Relaxed structures from a DFT study of a C vacancy near the interface of Al2O3 on 4H-SiC(0001)

They can include metastable forms and reference structures, such as a clean host or a free molecule. Learned potentials proposed many of the starting structures, and made any amorphous part.

A periodic cell (Al100C149H8O162Si150), relaxed in HSE06:
569
Lattice="10.6706 11.0892 0 -11.5242 11.0892 0 0.2194 0.2714 24.2736" pbc="T T T"
C -3.351 11.877 0.131
C 7.753 11.889 0.125
C -0.77 3.09 0.247
C -3.785 3.744 0.223
C -4.614 6.65 0.237
C 0.435 8.203 0.215
C -5.513 9.619 0.193
C 5.589 9.627 0.175
C -1.202 14.166 0.228
C -4.212 14.829 0.216
C -7.243 15.522 0.179
C 3.852 15.524 0.184
C -5.035 17.742 0.219
C 0.01 19.296 0.209
C 0.057 0.092 0.292
C -7.67 7.514 0.287
C 3.432 7.514 0.274
C -2.418 8.903 0.272
C -8.51 10.477 0.28
C 2.585 10.476 0.267
C -0.375 11.175 0.291
C -6.352 12.6 0.324
C 4.745 12.606 0.32
C -2.843 20.001 0.251
C 2.214 2.334 0.376
C 1.292 5.236 0.377
C -1.636 5.976 0.449
C 1.783 13.422 0.372
C 0.862 16.322 0.368
C -2.061 17.065 0.426
Si -2.489 2.523 0.803
Si -6.361 6.187 0.778
Si 4.743 6.188 0.761
Si -4.203 8.393 0.807
Si 6.898 8.4 0.785
Si -5.042 11.347 0.814
Si 6.06 11.356 0.802
Si -2.92 13.603 0.797
Si -5.919 14.352 0.847
Si 0.459 1.841 0.895
Si -3.366 5.445 0.918
Si 1.706 7.014 0.872
Si -7.178 9.206 0.914
Si 3.925 9.21 0.893
Si -10.224 9.898 0.888
Si 0.871 9.896 0.884
Si -2.099 10.673 0.866
Si 9.002 10.681 0.857
Si 0.029 12.923 0.888
Si 5.178 14.357 0.852
Si -3.789 16.534 0.898
Si 1.274 18.101 0.872
Si 2.635 4.051 1.004
Si -1.176 7.692 1.015
Si -8.036 12.159 0.993
Si 3.059 12.158 0.983
Si 2.205 15.14 1.004
Si -1.609 18.787 0.988
Si -0.385 4.748 1.083
Si -0.818 15.825 1.057
C -2.492 2.53 2.734
C -6.364 6.223 2.714
C 4.75 6.225 2.692
C -4.187 8.431 2.727
C 6.916 8.441 2.703
C -5.057 11.38 2.733
C 6.051 11.393 2.717
C -2.925 13.604 2.728
C 0.494 1.809 2.788
C 2.618 4.026 2.848
C -3.364 5.47 2.803
C 1.767 6.973 2.776
C -7.208 9.204 2.787
C 3.903 9.213 2.761
C -10.182 9.927 2.779
C 0.913 9.923 2.772
C -2.075 10.66 2.764
C 9.028 10.672 2.755
C -8.052 12.15 2.837
C 3.042 12.147 2.825
C 0.063 12.886 2.783
C -5.922 14.354 2.751
C 5.175 14.359 2.755
C 2.188 15.112 2.85
C -3.783 16.557 2.78
C 1.322 18.055 2.777
C -1.639 18.795 2.841
C -0.367 4.76 2.921
C -1.198 7.695 2.878
C -0.804 15.826 2.886
Si 5.196 7.951 3.339
Si -1.226 1.307 3.399
Si -2.094 4.243 3.449
Si -5.081 4.996 3.395
Si 3.064 5.761 3.398
Si -2.929 7.199 3.425
Si -5.912 7.945 3.366
Si -8.912 8.69 3.415
Si 2.202 8.702 3.389
Si -0.794 9.436 3.43
Si -3.782 10.156 3.385
Si 7.322 10.166 3.369
Si -6.756 10.911 3.421
Si 4.354 10.921 3.396
Si -9.769 11.649 3.425
Si 1.328 11.638 3.422
Si -1.657 12.385 3.398
Si -4.633 13.112 3.367
Si 6.471 13.123 3.366
Si -7.614 13.884 3.442
Si 3.484 13.877 3.435
Si -2.525 15.317 3.429
Si -5.494 16.08 3.373
Si 2.617 16.846 3.418
Si -3.359 18.291 3.399
Si -1.223 20.531 3.417
Si 0.915 3.516 3.475
Si 0.106 6.492 3.521
Si 0.483 14.593 3.464
Si -0.366 17.564 3.461
C 5.193 7.955 5.246
C -1.226 1.309 5.298
C 0.914 3.521 5.349
C -2.079 4.263 5.333
C -5.083 4.997 5.291
C 3.099 5.735 5.272
C -2.926 7.205 5.315
C -5.923 7.947 5.276
C -8.913 8.687 5.307
C 2.231 8.729 5.261
C -0.794 9.43 5.317
C -3.79 10.157 5.285
C 7.317 10.169 5.268
C -6.778 10.912 5.307
C 4.348 10.935 5.274
C 1.331 11.627 5.314
C -9.769 11.651 5.312
C -1.658 12.38 5.298
C -4.646 13.115 5.274
C 6.464 13.133 5.273
C -7.631 13.882 5.328
C 3.471 13.866 5.316
C 0.484 14.585 5.338
C -2.51 15.325 5.314
C -5.474 16.074 5.263
C 2.611 16.828 5.31
C -0.37 17.555 5.335
C -3.359 18.297 5.289
C -1.225 20.529 5.304
C 0.159 6.504 5.446
Si 0.478 1.794 5.944
Si 2.614 4.048 5.944
Si -3.377 5.486 5.934
Si 4.797 6.219 5.883
Si -4.22 8.437 5.925
Si 6.89 8.446 5.9
Si -7.204 9.183 5.924
Si 3.932 9.218 5.878
Si -10.19 9.922 5.932
Si 0.92 9.887 5.934
Si -2.087 10.654 5.924
Si 9.015 10.67 5.916
Si -5.069 11.393 5.916
Si 6.045 11.407 5.904
Si 3.042 12.134 5.917
Si -8.062 12.152 5.929
Si 0.052 12.855 5.938
Si -2.947 13.605 5.924
Si 8.157 13.622 5.933
Si -5.912 14.363 5.914
Si 5.181 14.359 5.919
Si 2.189 15.096 5.938
Si -0.802 15.822 5.943
Si -3.781 16.57 5.912
Si 4.315 17.319 5.927
Si 1.333 18.052 5.946
Si -1.656 18.798 5.923
Si -0.362 4.759 5.977
Si 1.978 7.036 6.008
Si -1.213 7.706 5.959
C 0.468 1.796 7.827
C 2.554 4.137 7.834
C -0.449 4.724 7.849
C -3.41 5.48 7.813
C 4.791 6.22 7.762
C -1.297 7.685 7.828
C -4.253 8.439 7.811
C 6.882 8.445 7.784
C -7.226 9.193 7.818
C 3.921 9.218 7.761
C 0.923 9.764 7.822
C -2.101 10.644 7.809
C 9.005 10.668 7.801
C -5.09 11.394 7.8
C 6.021 11.393 7.788
C 3.022 12.117 7.798
C -8.081 12.18 7.811
C 0.053 12.821 7.82
C -2.961 13.605 7.812
C 8.126 13.607 7.821
C -5.929 14.375 7.8
C 5.165 14.352 7.806
C 2.177 15.084 7.823
C -0.806 15.811 7.824
C -3.78 16.577 7.793
C 4.297 17.317 7.815
C 1.322 18.041 7.828
C -1.659 18.797 7.799
C 0.475 21.005 7.815
Si 3.455 7.462 8.195
Si 4.306 4.528 8.422
Si 8.579 8.937 8.428
Si 5.607 9.667 8.433
Si 2.603 10.385 8.43
Si -0.372 11.065 8.434
Si -3.391 11.877 8.439
Si 7.704 11.881 8.437
Si -6.359 12.648 8.42
Si 4.735 12.619 8.416
Si 1.757 13.35 8.443
Si -1.245 14.07 8.432
Si -4.22 14.875 8.448
Si 3.884 15.583 8.439
Si -2.083 17.072 8.437
Si -5.051 17.81 8.428
Si 0.041 19.273 8.448
Si -0.806 22.233 8.435
Si 2.162 2.345 8.451
Si -0.844 2.998 8.452
Si -1.725 5.971 8.459
Si -4.671 6.714 8.459
Si 0.404 7.985 8.539
Si -2.554 8.928 8.453
Si -5.52 9.673 8.459
Si -8.503 10.442 8.451
Si 6.859 14.859 8.461
Si 0.896 16.31 8.46
Si 3.02 18.55 8.454
Si 1.164 5.351 8.554
C 3.364 7.433 10.176
C -0.856 2.981 10.331
C 4.305 4.496 10.315
C -1.679 5.998 10.332
C -4.663 6.711 10.341
C 6.44 6.712 10.307
C -2.558 8.937 10.329
C 8.556 8.94 10.304
C 5.559 9.641 10.331
C 2.582 10.421 10.331
C -0.387 11.104 10.312
C -3.421 11.874 10.334
C 7.669 11.866 10.334
C 4.732 12.633 10.287
C -6.362 12.655 10.291
C -1.266 14.071 10.309
C 3.884 15.576 10.333
C -2.084 17.094 10.307
C 3.008 18.54 10.349
C 0.041 19.257 10.341
C -0.811 22.211 10.316
C 2.18 2.296 10.356
C 1.275 5.19 10.429
C 0.43 8.159 10.404
C -5.534 9.666 10.363
C -8.505 10.439 10.354
C 1.758 13.363 10.353
C -4.214 14.895 10.363
C 6.873 14.886 10.376
C 0.886 16.293 10.366
Si 4.707 6.25 10.842
Si 0.458 1.765 10.903
Si 3.833 9.143 10.877
Si -2.119 10.654 10.905
Si 8.982 10.656 10.899
Si 3.048 12.145 10.949
Si 0.032 12.842 10.888
Si -2.983 13.596 10.892
Si 8.1 13.586 10.907
Si 5.176 14.348 10.915
Si -5.916 14.371 10.909
Si 2.183 15.087 10.944
Si -0.856 15.813 10.934
Si 4.31 17.311 10.941
Si 0.465 20.976 10.949
Si 2.606 4.011 10.95
Si -0.46 4.717 10.972
Si -3.353 5.548 11.045
Si 1.717 6.916 10.957
Si -1.288 7.718 10.989
Si -4.257 8.429 11.003
Si 6.852 8.422 10.977
Si -7.241 9.175 10.95
Si 0.885 9.88 10.956
Si -5.139 11.394 10.973
Si 5.95 11.365 10.962
Si -8.049 12.169 10.952
Si -3.764 16.644 11.021
Si 1.308 18.012 10.963
Si -1.684 18.815 10.95
H 4.622 6.319 12.329
H 0.497 1.713 12.377
H 0.055 12.789 12.363
H 4.275 17.282 12.432
O 3.717 9.205 12.542
O -2.035 10.734 12.538
O 9.064 10.732 12.532
O -0.98 15.744 12.515
O 2.79 4.024 12.629
O -0.587 4.662 12.55
O 1.863 6.885 12.614
O -1.392 7.896 12.639
O -4.226 8.306 12.602
O 6.893 8.299 12.575
O -7.361 9.266 12.602
O 0.883 9.703 12.602
O -5.362 11.449 12.604
O 5.721 11.385 12.588
O 3.2 12.223 12.627
O -7.899 12.26 12.63
O -3.095 13.532 12.556
O 7.986 13.525 12.569
O -5.916 14.294 12.583
O 5.174 14.267 12.586
O 2.346 15.096 12.625
O -3.565 16.827 12.644
O 1.395 17.964 12.625
O -1.793 18.991 12.603
O 0.449 20.774 12.592
O -3.168 5.74 12.667
Al 4.228 10.77 13.436
Al -6.865 10.837 13.469
Al -7.492 14.005 13.545
Al 3.593 13.983 13.547
Al -3.436 18.521 13.536
Al -3.033 7.432 13.56
Al 2.016 8.482 13.649
Al -1.75 4.058 13.699
Al -0.968 9.432 13.697
Al -1.973 12.123 13.749
Al -4.626 13.447 13.741
Al -2.162 15.159 13.667
Al 1.579 19.575 13.663
Al -1.373 20.517 13.678
Al 9.119 12.112 13.75
Al 6.463 13.456 13.763
Al 2.558 5.414 13.933
Al 2.124 16.497 13.928
O -0.778 2.587 14.145
O -1.196 13.686 14.133
O -0.65 11.105 14.423
O 10.456 11.101 14.413
O -3.368 3.768 14.597
O -2.436 8.915 14.624
O -8.386 10.134 14.593
O 2.726 10.102 14.57
O -3.578 12.116 14.598
O 7.511 12.109 14.595
O -6.389 13.047 14.63
O 4.719 13.058 14.639
O -3.787 14.859 14.576
O -2.841 19.993 14.604
O 3.934 4.392 14.73
O 2.869 7.072 14.723
O 3.501 15.473 14.723
O 2.445 18.162 14.717
O 0.471 8.79 14.768
Al 1.07 10.997 14.85
O 0.045 19.866 14.767
Al -10.027 11.021 14.869
O -9.52 12.734 14.891
O 1.583 12.717 14.874
O 1.263 4.534 14.951
O 0.838 15.614 14.952
Al 0.699 2.781 15.063
O -1.335 5.182 15.083
O -5.961 10.478 15.136
O 5.137 10.457 15.118
Al 0.28 13.86 15.056
O -1.754 16.285 15.053
O -3.89 17.904 15.23
O -3.468 6.814 15.252
Al -3.147 5.133 15.739
Al -3.562 16.223 15.713
Al -4.421 11.182 15.779
Al 6.667 11.171 15.77
Al 0.145 5.472 15.98
Al -0.282 16.559 15.973
Al -7.287 9.616 16.06
Al 3.816 9.605 16.054
Al -2.956 8.383 16.231
Al -6.791 12.46 16.237
Al 4.305 12.46 16.234
Al -3.376 19.467 16.212
Al -7.089 15.472 16.418
Al 4.007 15.469 16.41
Al 2.83 7.156 16.479
Al 2.407 18.246 16.475
O -0.141 2.391 16.648
O 0.962 6.889 16.606
Al 0.369 8.617 16.598
O -10.524 10.661 16.622
O 0.58 10.658 16.617
O -0.566 13.473 16.64
O 0.54 17.972 16.606
Al -0.057 19.701 16.593
O -6.576 8.007 16.824
O 4.522 8.001 16.821
O -8.797 8.875 16.839
O 2.303 8.875 16.84
O -5.304 15.457 16.758
O 5.793 15.455 16.76
O -3.742 10.016 16.903
O 7.359 10.009 16.888
O -5.133 12.471 16.89
O 5.962 12.46 16.89
O -7.635 11.117 17.023
O 3.464 11.111 17.008
O -7.487 13.854 17.133
O 3.611 13.852 17.13
O -1.821 19.547 17.146
O -1.396 8.461 17.155
O -2.227 5.064 17.338
O 3.242 5.528 17.264
O -2.643 16.152 17.316
O 2.82 16.617 17.257
Al 0.232 0.935 17.559
O 0.343 4.705 17.64
Al -0.192 12.019 17.554
O -0.082 15.789 17.633
O -3.812 7.451 17.723
Al -4.679 14.033 17.693
Al 6.416 14.025 17.695
O -4.236 18.534 17.707
Al -1.066 3.57 17.759
Al 1.92 10.433 17.849
Al -1.489 14.653 17.752
Al -9.183 10.431 17.854
O -2.997 13.709 18.083
O 8.098 13.709 18.084
Al -5.478 7.782 18.205
Al 5.626 7.78 18.198
Al 1.877 5.16 18.42
Al -2.467 6.477 18.374
O -9.687 12.172 18.381
O 1.415 12.174 18.373
Al 1.45 16.252 18.41
Al -2.888 17.564 18.357
O -1.438 11.227 18.544
O 9.652 11.23 18.539
O 0.58 9.058 18.628
Al -8.256 13.19 18.577
Al 2.843 13.193 18.576
O 0.153 20.148 18.626
Al -3.974 10.309 18.689
Al 7.126 10.312 18.675
O -5.552 9.478 18.897
O 5.547 9.48 18.885
Al -1.199 9.065 18.979
Al -1.626 20.154 18.971
O 2.367 3.545 19.205
O -0.903 13.717 19.245
O 1.942 14.636 19.2
O -0.478 2.631 19.25
O -8.392 9.975 19.339
O 2.701 9.985 19.34
O -1.284 7.239 19.428
Al -2.376 12.548 19.399
Al 8.721 12.549 19.4
O -5.361 14.548 19.362
O 5.735 14.548 19.363
O -1.708 18.326 19.415
O -5.742 6.458 19.52
O 5.36 6.459 19.514
O 6.942 11.9 19.548
O -6.93 12.273 19.486
O 4.169 12.273 19.48
O -2.901 9.309 19.622
O 8.194 9.306 19.609
O -4.156 11.9 19.551
O 1.695 6.427 19.687
Al -6.79 10.464 19.679
Al 4.309 10.463 19.671
O 1.271 17.515 19.68
O -2.971 5.517 19.782
Al 1.781 8.418 19.841
O -3.393 16.604 19.767
Al 1.352 19.508 19.844
Al -5.049 16.205 19.946
Al -4.627 5.114 19.954
Al 1.001 2.841 20.129
Al 0.576 13.929 20.12
Al -5.609 13.139 20.458
Al 5.489 13.137 20.457
O -7.732 8.116 20.633
O 3.377 8.123 20.614
Al -1.669 6.293 20.936
Al -2.092 17.384 20.922
O -0.888 9.696 20.978
O 1.086 12.46 21.049
O -1.314 20.79 20.96
Al -6.669 6.887 21.067
Al 4.43 6.889 21.061
O -10.006 12.459 21.051
O 0.682 4.18 21.213
O -1.912 12.242 21.203
O 9.19 12.243 21.203
O 0.255 15.27 21.202
Al 1.508 5.812 21.435
Al -2.579 9.189 21.424
Al 8.521 9.194 21.409
O -6.588 10.316 21.442
O 4.512 10.321 21.435
Al 1.084 16.899 21.427
O 1.371 9.086 21.527
Al -0.374 11.353 21.502
Al 10.729 11.352 21.502
O 0.942 20.196 21.527
O 3.425 5.47 21.61
O -7.104 13.643 21.614
O 3.993 13.643 21.611
O 2.999 16.557 21.611
O -0.074 6.843 21.74
O -2.816 7.402 21.724
O -0.494 17.939 21.727
O -3.236 18.496 21.712
O -4.653 5.145 21.792
O -4.319 13.429 21.793
O 6.779 13.431 21.793
O -5.073 16.237 21.782
O -5.37 7.87 21.864
O 5.732 7.875 21.852
O -1.849 4.7 22.03
Al 3.029 9.329 22.044
O -3.833 10.356 21.979
O 7.27 10.362 21.968
O -2.274 15.79 22.018
Al -8.071 9.329 22.055
Al -8.542 12.534 22.14
Al 2.554 12.537 22.133
Al -3.268 12.03 22.387
Al 7.834 12.034 22.383
Al -3.438 3.958 22.529
Al -0.008 8.527 22.537
Al -5.349 9.589 22.501
Al 5.754 9.594 22.486
Al -3.863 15.048 22.522
Al -0.432 19.619 22.53
Al -4.211 6.783 22.582
Al -7.579 15.153 22.625
Al 3.52 15.154 22.627
Al -4.631 17.876 22.566
Al -0.682 15.311 22.745
Al -0.255 4.23 22.759
O 2.759 10.967 23.041
O 3.538 8.059 23.137
O -1.737 9.138 23.147
O -8.331 10.966 23.053
O -2.157 20.243 23.128
O 2.612 2.819 23.195
O 1.229 5.274 23.239
O -7.558 8.064 23.152
O -0.046 11.445 23.152
O -11.129 11.458 23.153
O 2.184 13.909 23.191
O 0.801 16.36 23.23
H -6.161 12.862 23.504
H 4.937 12.876 23.5
H -1.359 6.296 23.635
H -1.784 17.384 23.612
